rhombohedral TaNbC2 (11-20) in R3m, 4.6 Å film by HSE12s+SOC (remark: doubtful: it includes the strain energy of another functional's geometry) → surface energy 3.72 J/m²
cubic CaZn (110) in Pm-3m, 15.3 Å film by HSE06 hybrid DFT (remark: doubtful: it includes the strain energy of another functional's geometry) → surface energy 0.70 J/m²
rhombohedral AgCuF6 (11-20) in R-3, 5.2 Å film by DFT (PBEsol) → surface energy 0.40 J/m²
NbF4 in I4/mmm, sheet, 3 layers by optPBE-vdW → cleavage energy 0.46 J/m²
tetragonal Ti4FeNi in P4/mmm by r2SCAN meta-GGA → lattice constant a 2.979 Å, lattice constant c 9.613 Å, density 5.956 g/cm³, mean distance to the nearest neighbour 2.581 Å, shortest distance between two atoms 2.561 Å
triclinic Y2C3N6 in P-1, yttrium-site gold (Au_Y), 1 in 6 by SG4 → calculated widest gap near the Fermi level 1.695 eV, calculated gap between filled and empty levels 0.444 eV
Rh4Co in I4/m by DFT (PBEsol) → transverse speed of sound in a polycrystal 3.580 km/s, elastic Debye temperature 504.3 K
cubic TiCu3S4 in P-43m, neutral hydrogen interstitial (H_i), 32-atom cell, from the pure elements by r2SCAN meta-GGA (remark: doubtful: it includes the strain energy of another functional's geometry) → formation energy 0.05 eV
cubic TaRu2Fe in Fm-3m, neutral ruthenium-on-tantalum antisite defect (Ru_Ta), 32-atom cell, from the pure elements by TM (remark: doubtful: it includes the strain energy of another functional's geometry) → formation energy 2.43 eV
rhombohedral InAl3PAs3 in R3m by optB88-vdW → calculated widest gap near the Fermi level 1.564 eV, calculated gap between filled and empty levels 1.564 eV
trigonal CsRbTeF6 in P3, neutral lithium interstitial (Li_i), 27-atom cell by HSE06 hybrid DFT → calculated widest gap near the Fermi level 2.638 eV, calculated gap between filled and empty levels 1.978 eV, net spin moment of the cell 1 μB
orthorhombic Y2Sc4InN7 in Imm2, neutral indium-on-yttrium antisite defect (In_Y) (site 2 of 2), 28-atom cell, from the pure elements by DFT-LDA (remark: doubtful: it includes the strain energy of another functional's geometry) → formation energy 4.27 eV